Computed values

r2SCAN+rVV10//rev-vdW-DF2 gives OC(O)CC(O)CF₂O(a) → OC(O)CC(O)CFO(a) + F(a) on the Cu(111) facet (remark: the same calculation in rev-vdW-DF2 missed its lab check) an activation barrier relative to the adsorbed reactant of 0.14 eV.
ωB97M-V/SMD//B3LYP-D4 gives the aqueous cleavage of the Si-N bond of SiH2(NH2)-NHSiH3 (a cluster model of hydrogen-rich nitride or polysilazane) by acid hydrolysis with H3O⁺ (3 further explicit waters, etchant at 1 mol/L, associative path) (remark: this method missed its lab check) a ΔE_elec of the product complex vs. separated reactants of -139.7 kJ/mol.
DFT-r2SCAN predicts that one added water molecule (whole or as two hydroxyls) in amorphous InGaZnO4 (at a site beside a void where it rests at charge 0 as two hydroxyls, with O bonded to In at 2.15 Å, In at 2.25 Å, Ga at 2.27 Å, and O bonded to Zn at 2.05 Å, Zn at 2.12 Å, In at 2.38 Å) (remark: a learned potential made the glass; not checked against measurements, and a related check on crystals missed; one site in one model) has an energy difference ΔE (two hydroxyls minus intact molecule) of -0.18 eV.
r2SCAN+rVV10//rev-vdW-DF2 predicts that Si₂H₆* dissociation to 2 SiH₃* on Mo(110) pre-covered with 10.7 F atoms/nm² (slab cell with a surface area of 1.12 nm²) (remark: not checked against measurements; the layer rearranges into a higher form than its reference, and a lower one may exist; an adsorbed state may be short-lived; it may split as it lands; the layer has a lower arrangement that the search missed) has a surface reaction energy ΔE, each adsorbate in its own cell of -3.32 eV.
r2SCAN+rVV10 predicts that (cyclopentadienyl)tris(dimethylamido)zirconium adsorbed on amorphous Si3N4 with 4.3 NH2 and 4.3 NH per nm² (1.16 nm² cell) (remark: not checked against measurements; one patch of a glass that a learned potential made; the slab has a lower form) has an energy of molecular adsorption, with negative values meaning bound of -1.10 eV.
DFT-HSE06 gives Mn on Ga's site in beta-Ga2O3 (C2/m) (on the Ga site with 6 O neighbours at a mean 2.00 Å, net spin 4 μB at charge 0 and 5 μB at charge -1) (remark: the host also self-traps holes; such energies were too low in their lab check) an E_em^vert (h⁺ capture, initial q = -1) of 1.99 eV.
DFT-PBEsol gives the band of the bend of OH bonded to three Zn (the lower in wavenumber of 2 such; one mode per cell) at the reacting site before the step O-H* + SiMe3(NMe2) → O-SiMe3* + HNMe2 on hydroxylated wurtzite ZnO(0001), with 5.6 bridging OH per nm² (1.1 nm² cell) (remark: not checked against measurements; the slab has an unscreened polarization field; less sure, as it couples to atoms that were held; rough, from few k-points) a per-cell infrared absorption intensity summed over x and y in the surface plane of 280 km/mol.
harmonic transition-state theory on optB88-vdW//rev-vdW-DF2 gives AlBrI* → AlI* + Br* on the Al-terminated Al₃Ti(110) surface (remark: the same calculation in rev-vdW-DF2 missed its lab check on barriers) a log10(k_1/s⁻¹), forward step, T = 200 °C of 9.0, a log10(k_1/s⁻¹), forward step, T = 300 °C of 9.6, a log10(k_1/s⁻¹), forward step, T = 400 °C of 10.0 and a log10(k_rev/s⁻¹) at 300 °C, per site at unit coverages of 12.4.